Calculated properties

compound	symmetry	case	functional	DOS within ~0.2 eV of EF [states/eV per atom]	spin polarization near the Fermi level [%]	largest local spin magnetic moment μ_spin [μB]
In2IrO6(001) surface	P4_2/mnm, tetragonal	19.7 Å slab	PBEsol	0.591	6.42	0.109